{"formula": "W2TiSiC4", "sg": "P3m1", "case": "+2% biaxial strain in the (0001) plane", "xc": "PBEsol", "density of states within about 0.2 eV of the Fermi level [states/eV per atom]": 0.468, "energy relative to the unstrained cell [meV/atom]": 8.848, "mean in-plane stress, positive in tension [GPa]": 5.749}
{"formula": "TiNiCuAl", "sg": "F-43m", "case": "at 12 GPa", "xc": "SCAN", "density of states within about 0.2 eV of the Fermi level [states/eV per atom]": 0.449, "mean Fermi velocity [10⁵ m/s]": 3.521}
{"formula": "Ag2Al3", "sg": "I4/mmm", "xc": "HISS", "density of states within about 0.2 eV of the Fermi level [states/eV per atom]": 0.213}
{"formula": "RuCoNiAl3", "sg": "P4mm", "case": "-2% biaxial strain in the (110) plane", "xc": "PBEsol", "density of states within about 0.2 eV of the Fermi level [states/eV per atom]": 0.393, "energy relative to the unstrained cell [meV/atom]": 13.38, "mean in-plane stress, positive in tension [GPa]": -9.245}
{"formula": "TiPt2Cu", "sg": "I4/mmm", "xc": "PBEsol", "density of states within about 0.2 eV of the Fermi level [states/eV per atom]": 0.428, "mean Fermi velocity [10⁵ m/s]": 5.023, "shear modulus (Hill average) [GPa]": 101.3, "Young's modulus (Hill average) [GPa]": 265.5, "elastic constant C11 [GPa]": 318.7, "elastic constant C12 [GPa]": 198.5}
{"formula": "Ge3C", "sg": "P-3m1", "case": "on the lattice of Si3C", "xc": "LDA", "density of states within about 0.2 eV of the Fermi level [states/eV per atom]": 0.206}
{"formula": "Pt2Se3Te", "sg": "P3m1", "case": "-1% uniaxial strain along [1-100]", "xc": "rVV10", "density of states within about 0.2 eV of the Fermi level [states/eV per atom]": 0.318, "energy relative to the unstrained cell [meV/atom]": 0.736, "uniaxial stress, positive in tension [GPa]": -1.022}
{"formula": "NiCuIn4", "sg": "P4/mmm", "xc": "r2SCAN", "density of states within about 0.2 eV of the Fermi level [states/eV per atom]": 0.341}
{"formula": "La2Ge2Se", "sg": "R-3m", "case": "+1.5% shear strain between [0001] and [11-20]", "xc": "PBEsol", "density of states within about 0.2 eV of the Fermi level [states/eV per atom]": 0.366, "energy relative to the unstrained cell [meV/atom]": 0.895, "shear stress [GPa]": 0.764}
{"formula": "Ti5Si", "sg": "R32", "xc": "N12-SX", "density of states within about 0.2 eV of the Fermi level [states/eV per atom]": 0.454}
{"formula": "α-Sr2VO4", "sg": "I4/mmm", "case": "+0.8% biaxial strain in the (100) plane", "xc": "r²SCAN+D3(BJ)-ATM", "density of states within about 0.2 eV of the Fermi level [states/eV per atom]": 0.273, "spin polarisation near the Fermi level [%]": 97.20, "largest spin moment on one atom [μB]": 0.854, "energy relative to the unstrained cell [meV/atom]": 1.473, "mean in-plane stress, positive in tension [GPa]": 2.255}
{"formula": "δ-tungsten carbide", "xc": "TM", "density of states within about 0.2 eV of the Fermi level [states/eV per atom]": 0.137}
{"formula": "TiAg2", "sg": "P4/nmm", "xc": "vdW-DF-C09", "density of states within about 0.2 eV of the Fermi level [states/eV per atom]": 0.414}
{"formula": "CoNi8", "sg": "I4/mmm", "xc": "PBEsol", "density of states within about 0.2 eV of the Fermi level [states/eV per atom]": 1.360, "spin polarisation near the Fermi level [%]": -75.64, "largest spin moment on one atom [μB]": 1.808}
{"formula": "NbAgGa2", "sg": "P4/mmm", "xc": "LDA", "density of states within about 0.2 eV of the Fermi level [states/eV per atom]": 0.296}
{"formula": "Zn3InSnSe2", "sg": "R-3m", "case": "on the lattice of Ni3InSnSe2", "xc": "r2SCAN", "density of states within about 0.2 eV of the Fermi level [states/eV per atom]": 0.136}
{"formula": "Y2ZrN2", "sg": "R-3m", "xc": "HSE06+D3(BJ)", "density of states within about 0.2 eV of the Fermi level [states/eV per atom]": 0.283}
{"formula": "IrPdCuGa", "sg": "F-43m", "case": "+1% biaxial strain in the (001) plane", "xc": "HSEsol+SOC", "density of states within about 0.2 eV of the Fermi level [states/eV per atom]": 0.245, "mean Fermi velocity [10⁵ m/s]": 7.359, "energy relative to the unstrained cell [meV/atom]": 1.774, "mean in-plane stress, positive in tension [GPa]": 2.247}
{"formula": "InNiSb", "sg": "F-43m", "xc": "r2SCAN", "density of states within about 0.2 eV of the Fermi level [states/eV per atom]": 0.345, "mean Fermi velocity [10⁵ m/s]": 7.481, "shear modulus (Hill average) [GPa]": 37.31, "Young's modulus (Hill average) [GPa]": 99.01, "elastic constant C11 [GPa]": 155.3, "elastic constant C12 [GPa]": 65.44}
{"formula": "LaPdSi", "sg": "P-6m2", "case": "-2.4% uniaxial strain along [1-100]", "xc": "r2SCAN", "density of states within about 0.2 eV of the Fermi level [states/eV per atom]": 0.638, "mean Fermi velocity [10⁵ m/s]": 4.393, "energy relative to the unstrained cell [meV/atom]": 3.282, "uniaxial stress, positive in tension [GPa]": -1.981}
{"formula": "Ti2TaAl3", "sg": "Pmmm", "xc": "PBEsol", "density of states within about 0.2 eV of the Fermi level [states/eV per atom]": 0.647, "shear modulus (Hill average) [GPa]": 76.48, "Young's modulus (Hill average) [GPa]": 192.9, "Drude plasma energy (mean over directions) [eV]": 4.481, "resistivity times mean free path, ρλ (mean over directions) [10⁻¹⁶ Ω m²]": 11.58, "Poisson's ratio (Hill average)": 0.261}
{"formula": "LaRh2Si2N", "sg": "I4/mmm", "case": "+4.5% biaxial strain in the (100) plane", "xc": "OFR2", "density of states within about 0.2 eV of the Fermi level [states/eV per atom]": 0.459, "energy relative to the unstrained cell [meV/atom]": 50.41, "mean in-plane stress, positive in tension [GPa]": 10.60}
{"formula": "MgY2Ir2", "sg": "Immm", "case": "at 1.5 GPa", "xc": "PBEsol", "density of states within about 0.2 eV of the Fermi level [states/eV per atom]": 0.480}
{"formula": "Mo2RhAg", "sg": "Pmmm", "case": "on the lattice of Mo2RhNi", "xc": "PBEsol", "density of states within about 0.2 eV of the Fermi level [states/eV per atom]": 0.736, "mean Fermi velocity [10⁵ m/s]": 4.251}
{"formula": "MgPd5", "sg": "Cmmm", "case": "+2.4% biaxial strain in the (001) plane, other dimensions held", "xc": "PBEsol", "density of states within about 0.2 eV of the Fermi level [states/eV per atom]": 1.107, "energy relative to the unstrained cell [meV/atom]": 17.73, "mean in-plane stress, positive in tension [GPa]": 7.439}
{"formula": "Al5As2Sb3", "sg": "R-3m", "case": "-3% biaxial strain in the (11-20) plane, other dimensions held", "xc": "HSE06", "density of states within about 0.2 eV of the Fermi level [states/eV per atom]": 0.322, "energy relative to the unstrained cell [meV/atom]": 22.16, "mean in-plane stress, positive in tension [GPa]": -6.029}
{"formula": "CuAsS", "sg": "P-3m1", "case": "-1.6% biaxial strain in the (10-10) plane", "xc": "r2SCAN", "density of states within about 0.2 eV of the Fermi level [states/eV per atom]": 0.250, "energy relative to the unstrained cell [meV/atom]": 3.373, "mean in-plane stress, positive in tension [GPa]": -1.904}
{"formula": "VSnS2Se2", "sg": "Pm", "case": "at 6 GPa", "xc": "HSE06+D3(BJ)", "density of states within about 0.2 eV of the Fermi level [states/eV per atom]": 0.221, "spin polarisation near the Fermi level [%]": 41.69, "largest spin moment on one atom [μB]": 1.601}
{"formula": "YTiN2", "sg": "R-3m", "xc": "optB88-vdW", "density of states within about 0.2 eV of the Fermi level [states/eV per atom]": 0.344, "mean Fermi velocity [10⁵ m/s]": 5.512}
{"formula": "D022 VPt3", "sg": "I4/mmm", "case": "+1% biaxial strain in the (100) plane", "xc": "HSE06", "density of states within about 0.2 eV of the Fermi level [states/eV per atom]": 0.601, "spin polarisation near the Fermi level [%]": 54.06, "largest spin moment on one atom [μB]": 1.929, "energy relative to the unstrained cell [meV/atom]": 2.925, "mean in-plane stress, positive in tension [GPa]": 2.983, "observed": "unstrained VPt3 (phase not stated): ordered moment 1 μB (for V, 1.7 K, atomically ordered)"}
{"formula": "NaCdAs", "sg": "P-6m2", "xc": "PBEsol", "density of states within about 0.2 eV of the Fermi level [states/eV per atom]": 0.086, "shear modulus (Hill average) [GPa]": 8.62, "Young's modulus (Hill average) [GPa]": 23.78, "elastic constant C11 [GPa]": 94.69, "elastic constant C12 [GPa]": 59.32, "elastic constant C13 [GPa]": 4.48}
{"formula": "Pd2InHf", "sg": "P4/mmm", "case": "on the lattice of Pd2InAl", "xc": "TPSS", "density of states within about 0.2 eV of the Fermi level [states/eV per atom]": 0.684, "mean Fermi velocity [10⁵ m/s]": 4.601}